Calculated properties

Crystal; Theory; Change in entropy from reactants to products at 298 K and 1 bar [J/(mol K)]; Change in zero-point energy on reaction [kJ mol⁻¹]
bimolecular gas-phase insertion step SiF2 + SiH(CH3)3 → CH3SiH(CH3)SiF2CH3; ωB97X-D3(BJ); -148.5; 6.9